Compound; Symmetry; System; Theory; Remark; Result
HZO (HfZrO4); Pc, No. 7; F_{O}–Sr_{Hf} center, polar orthorhombic phase, Hf and Zr in alternate (001) planes, charge -1, on the O site with 2 Hf at 2.04 to 2.13 Å and 1 Zr at 2.17 Å, atom: Zr with 6 O at 2.03 to 2.32 Å and 1 F at 2.15 Å, 2.1 Å from the defect; DFT-r2SCAN; -; "ground-state Bader charge of Zr 2.67 e; Zr Bader charge variation ΔQ with respect to the perfect lattice 0.00 e"
beta-Si3N4 (0001) (clean surface); -; Zr atom (bonded to 3 N and C, and to 3 N of the surface) of intact adsorbed ZrCp(NMe2)3, θ = 0.67 nm⁻²; r2SCAN on r2SCAN+rVV10 geometries; "the surface is metastable, as it has a lower form; partly dissociated, with a bond stretched by over 18%"; Bader charge on Zr in the ground state 2.40 e
m-zirconia; -; Ge_{Zr}–Ti_{Zr} center, net charge -2 e; DFT-r2SCAN; -; "Bader partial charge q on one zirconium atom lying 3.1 Å from the defect center 2.64 e; Bader partial charge q on one oxygen atom lying 3.2 Å from the defect center -1.32 e; Bader partial charge q on one oxygen atom lying 3.6 Å from the defect center -1.32 e; Bader partial charge q on one oxygen atom lying 3.7 Å from the defect center -1.34 e; Bader partial charge q on one oxygen atom lying 3.9 Å from the defect center -1.34 e; Bader partial charge q on one oxygen atom lying 4.0 Å from the defect center -1.31 e"
an extra Zr atom in amorphous ZrB2; -; relaxed from the largest voids, mean over sites; DFT-r2SCAN; a learned potential made the glass; "Bader charge of Zr at its equilibrium site 1.20 e; Zr Bader volume at the local minimum 14.3 Å³; atomic magnetic moment of Zr at a local energy minimum 0 Bohr magnetons; equilibrium distance between Zr and the closest atom 2.30 Å"